First-principles data

Task: estimate the ωB97X-D3(BJ) result for the gas-phase oxidative addition Ru(CH2CHCHCH2)(CO)2 + CH3OH → RuH(CH2CHCHCH2)(CH3O)(CO)2 (remark: a species has a lower, rearranged form).
Answer: d(O–H) of the broken bond in the product 2.55 Å, residual O···H Mayer bond order in the product after cleavage of that bond 0.00, new Ru–O bond length in the product 2.08 Å, MBO(Ru–O) for the new bond in the product 0.59, new Ru–H bond length in the product 1.58 Å and MBO(Ru–H) for the new bond in the product 0.89